| formula | space group | system | theory | result |
|---|---|---|---|---|
| FeCoSi | Pnma | at 5 GPa | GGA-PBEsol | first-shell Si bond distance (max.) 2.533 Å |
| Si5S6 | C2/m | -0.8% uniaxial strain along [100] | r²SCAN | first-shell Si bond distance (max.) 2.769 Å; ⟨ε⊥⟩ -0.036 % |
| Ti4MoGeSi2 | Imm2, #44 | +1.2% biaxial strain in the (001) plane | r²SCAN | first-shell Si bond distance (max.) 2.908 Å; lattice strain perpendicular to the (001) planes -1.325 % |
| CoPtNiSi3 | Pmm2, #25 | - | r²SCAN | first-shell Si bond distance (max.) 2.990 Å |
| Cu2CrSiSe4 | Pmn2_1, #31 | +2.4% biaxial strain in the (100) plane | r²SCAN | first-shell Si bond distance (max.) 2.327 Å; lattice strain perpendicular to the (100) planes -2.789 % |
| ordered Hf0.25Ti0.75Si | Pmmm, #47 | -3% uniaxial strain along [100] | r²SCAN | first-shell Si bond distance (max.) 2.954 Å; ⟨ε⊥⟩ 1.097 % |
| Y4Si5Ge | C2/m | -1% uniaxial strain along [001] | r²SCAN | first-shell Si bond distance (max.) 3.012 Å; ⟨ε⊥⟩ 0.186 % |
| VW2Si6 | Immm, #71 | at 4 GPa | r²SCAN | first-shell Si bond distance (max.) 2.652 Å; volume strain εV -1.760 % |
| ordered Hf0.25Ti0.75Si0.5Ge0.5 | Pm, #6 | +0.5% uniaxial strain along [001] | r²SCAN | first-shell Si bond distance (max.) 2.789 Å; ⟨ε⊥⟩ -0.136 % |
| pseudowollastonite-type strontium metasilicate | - | -0.5% biaxial strain in the (010) plane | r²SCAN | first-shell Si bond distance (max.) 1.673 Å; lattice strain perpendicular to the (010) planes 0.489 % |
| ZrSi2 | Cmcm | - | r²SCAN | first-shell Si bond distance (max.) 2.981 Å |
| Ge4SiC3 | Pmm2 | - | r²SCAN+rVV10 | first-shell Si bond distance (max.) 1.931 Å |
| TiIrSi | Pnma, #62 | at 15 GPa | r²SCAN | first-shell Si bond distance (max.) 2.666 Å; volume strain εV -5.703 % |
| silicon(IV) selenide | Ibam, #72 | - | HSE06+D3 | first-shell Si bond distance (max.) 2.275 Å |
| Zr2TiCo2Si3 | Cmc2_1, #36 | -1% biaxial strain in the (001) plane | r²SCAN | first-shell Si bond distance (max.) 2.903 Å; lattice strain perpendicular to the (001) planes 0.573 % |
| W2MoGe2Si4 | Fmm2, #42 | - | GGA-PBEsol | first-shell Si bond distance (max.) 2.688 Å |
| Zr2WRu3Si3 | Amm2, #38 | +3% biaxial strain in the (001) plane | r²SCAN | first-shell Si bond distance (max.) 2.815 Å; lattice strain perpendicular to the (001) planes -2.782 % |
| TiCoSi | Pnma | - | r²SCAN | first-shell Si bond distance (max.) 2.622 Å |
| GeSi2O6 | C222 | - | r²SCAN | first-shell Si bond distance (max.) 1.612 Å |
| Ti3Ni4Ge2Si2 | Immm, #71 | -2% biaxial strain in the (001) plane | r²SCAN | first-shell Si bond distance (max.) 2.279 Å; lattice strain perpendicular to the (001) planes 1.249 % |
| wadsleyite (Mg2SiO4) | Imma | +1.2% biaxial strain in the (001) plane | r²SCAN | first-shell Si bond distance (max.) 1.712 Å; lattice strain perpendicular to the (001) planes -0.865 % |
| ordered YAuSi0.25Ge0.75 | Cm, #8 | +1.2% biaxial strain in the (010) plane | r²SCAN | first-shell Si bond distance (max.) 2.524 Å; lattice strain perpendicular to the (010) planes -0.969 % |
| CrB-type zirconium monosilicide | - | -3% uniaxial strain along [001] | r²SCAN | first-shell Si bond distance (max.) 2.945 Å; ⟨ε⊥⟩ 0.902 % |
| Zr3MoRu2Si3 | Amm2, #38 | -1.5% uniaxial strain along [001] | r²SCAN | first-shell Si bond distance (max.) 2.820 Å; ⟨ε⊥⟩ 0.463 % |